Simulation summary

One impact of a neutral 5 eV H atom on (100) surface of silicon, initially bare with p(2×2) buckled dimers, after addition of 10.2 chlorine atoms per square nanometer (incident along the surface normal, aim point 0.1 Å from the topmost Si, trajectory 1.85 Å from Cl (1.0 Å above the top) and 0.10 Å from a top Si, T = 0 K, depth measured down from the topmost host atom (negative above)) was studied in r2SCAN molecular dynamics (remark: one trajectory, not a mean), where its rise in potential energy 13.1 fs into the simulation equals 0.59 eV, its rise in potential energy 15.3 fs into the simulation equals 0.22 eV, its rise in potential energy 17.5 fs into the simulation equals 0.18 eV and its rise in potential energy 58.5 fs into the simulation equals 0.37 eV. The recoil ejection of HfF2 from the surface of amorphous HfO2 with 6.7 OH per nm², then with OH replaced by F at 3.3 per nm² (13.9 eV recoil along the outward surface normal applied to HfF2 as a unit, bridging ligands included, 4 Hf-O and 1 F-Hf surface bonds, Hf 1.91 Å beneath the topmost atom, 1.19 nm² supercell, T = 0 K, single MD trajectory) was studied in r2SCAN molecular dynamics (remark: may be off, as the trajectory didn't conserve energy well; a learned potential made the glass), where its rise in potential energy 263.28 fs into the simulation equals 9.91 eV.